Computed values

Ba3H5I (R3m, #160) | r2SCAN+rVV10 | density 4.41 g/cm³ | energy above competing phases 65 meV/atom | cohesive energy 3.08 eV/atom
beta-ZrSi (Cmcm) | DFT-r2SCAN | density 5.62 g/cm³ | energy above competing phases -103 meV/atom | cohesive energy 6.16 eV/atom | states at Fermi level 0.24 per eV per atom; vs observed: ZrSi (phase not stated): density 5.56 g/cm³ (X-ray)
Tb5PbTe4 (I4/m, #87) | r2SCAN+rVV10 | density 8.51 g/cm³ | energy above competing phases 7 meV/atom | states at Fermi level 0.41 per eV per atom
CeKGeSe4 (P21, #4) | DFT-r2SCAN | density 4.45 g/cm³ | energy above competing phases -33 meV/atom | cohesive energy 4.04 eV/atom; vs observed: CeKGeSe4 (monoclinic): density 4.57 g/cm³ (calculated from X-ray cell)
V2SiO5 (I41/amd, #141) | DFT-r2SCAN | density 3.90 g/cm³ | energy above competing phases 6 meV/atom | cohesive energy 6.31 eV/atom
L12 MnPt3 (Pm-3m) | DFT-r2SCAN | density 17.80 g/cm³ | energy above competing phases -41 meV/atom | cohesive energy 5.58 eV/atom | states at Fermi level 0.72 per eV per atom
ZnCd2Se3 (Cmc21, #36) | DFT-r2SCAN | density 5.47 g/cm³ | energy above competing phases 11 meV/atom | cohesive energy 2.65 eV/atom
SrAu9Zn2 (I41/amd) | DFT-r2SCAN | density 14.56 g/cm³ | energy above competing phases 16 meV/atom | cohesive energy 3.25 eV/atom | states at Fermi level 0.31 per eV per atom
Ru2Cd2O7 (Fd-3m, #227) | DFT-r2SCAN | density 6.88 g/cm³ | energy above competing phases -99 meV/atom | cohesive energy 4.36 eV/atom
CaFe2O4-type Y2SrO4 | r2SCAN+rVV10 | density 5.40 g/cm³ | energy above competing phases -20 meV/atom | cohesive energy 6.82 eV/atom; vs observed: density 5.28 g/cm³ (polycrystal, 298 K, 98.8% dense, geometric measurement)
Lu(ClO4)3·3H2O (P-1, #2) | r2SCAN+rVV10 | density 3.19 g/cm³ | energy above competing phases 59 meV/atom | cohesive energy 3.42 eV/atom
α-Ga4GeO8 | DFT-r2SCAN | density 5.61 g/cm³ | energy above competing phases 1 meV/atom | cohesive energy 4.90 eV/atom
MoGe2 (P6222) | DFT-PBEsol | density 9.00 g/cm³ | energy above competing phases 50 meV/atom | states at Fermi level 0.13 per eV per atom; vs observed: MoGe2 (β, MoSi2 type, I4/mmm): density 8.91 g/cm³ (calculated from X-ray cell)
InPt8Ac3 (R3m, #160) | DFT-r2SCAN | density 15.86 g/cm³ | energy above competing phases 46 meV/atom | cohesive energy 5.84 eV/atom | states at Fermi level 0.44 per eV per atom
tetragonal TiSnO3 (P4mm) | r2SCAN+U+rVV10 | density 5.51 g/cm³ | energy above competing phases 98 meV/atom
ScAgGe (P-62m) | DFT-r2SCAN | density 6.79 g/cm³ | energy above competing phases -5 meV/atom | cohesive energy 4.19 eV/atom | states at Fermi level 0.15 per eV per atom
BaAgBi (P63/mmc) | r2SCAN+rVV10 | density 7.69 g/cm³ | cohesive energy 3.44 eV/atom | states at Fermi level 0.004 per eV per atom
Ag5YBa2S6 (C2/m, #12) | DFT-r2SCAN | density 5.58 g/cm³ | energy above competing phases -11 meV/atom | cohesive energy 4.11 eV/atom
Ta2Ni3Ru3 (P-6m2) | DFT-r2SCAN | density 13.01 g/cm³ | energy above competing phases 70 meV/atom | cohesive energy 6.33 eV/atom | states at Fermi level 0.63 per eV per atom
HgGa2O4 (Fd-3m) | DFT-r2SCAN | density 8.17 g/cm³ | energy above competing phases 48 meV/atom | cohesive energy 4.06 eV/atom
MnCu2Te2 (F-43m, #216) | DFT-r2SCAN | density 6.66 g/cm³ | energy above competing phases 39 meV/atom | cohesive energy 3.36 eV/atom
Sc4As3Te (Cmmm, #65) | DFT-r2SCAN | density 5.10 g/cm³ | energy above competing phases 36 meV/atom | cohesive energy 4.92 eV/atom | states at Fermi level 0.27 per eV per atom
rock-salt SrS (Fm-3m, #225) | r2SCAN+rVV10 | density 3.65 g/cm³ | energy above competing phases -387 meV/atom | cohesive energy 4.99 eV/atom; vs observed: density 3.7 g/cm³ (NaCl type), cohesive energy 218.4 kcal/mol (experimental atomization energy per formula unit)
Zr5As2Te4 (C2/m, #12) | r2SCAN+D4 | density 6.77 g/cm³ | energy above competing phases -6 meV/atom | states at Fermi level 0.56 per eV per atom
Cu2SiSe3 (Imm2) | r2SCAN+rVV10 | density 5.31 g/cm³ | energy above competing phases 25 meV/atom | cohesive energy 3.87 eV/atom | states at Fermi level 0.05 per eV per atom; vs observed: Cu2SiSe3 (β, monoclinic, Cc): density 5.15 g/cm³
MgTiMoP3O12 (R3c, #161) | r2SCAN+U | density 3.35 g/cm³ | energy above competing phases 34 meV/atom
TiSmO3Cl (C2/m, #12) | DFT-r2SCAN | density 5.02 g/cm³ | energy above competing phases -7 meV/atom
AlI3O9 (P63, #173) | DFT-r2SCAN | density 4.95 g/cm³ | energy above competing phases -48 meV/atom | cohesive energy 3.40 eV/atom
CuYAs2 (P4/nmm, #129) | DFT-r2SCAN | density 6.71 g/cm³ | energy above competing phases -24 meV/atom | cohesive energy 4.37 eV/atom | states at Fermi level 0.21 per eV per atom
AgSi31 (Cm, #8) | DFT-r2SCAN | density 2.51 g/cm³ | energy above competing phases 94 meV/atom | cohesive energy 4.52 eV/atom | states at Fermi level 0.15 per eV per atom
Mg2GaPN4 (Pmn21) | r2SCAN+rVV10 | density 3.91 g/cm³ | energy above competing phases 34 meV/atom | cohesive energy 4.70 eV/atom
Zr4PbS8 (R-3m, #166) | r2SCAN+rVV10 | density 4.30 g/cm³ | energy above competing phases 39 meV/atom | cohesive energy 5.60 eV/atom | states at Fermi level 0.40 per eV per atom